Calculated properties

Q: What does r2SCAN+D3(BJ) give for CaBi2O4 in C2/m?
A: The mean distance from Ca to its 7 nearest neighbours is 2.493 Å.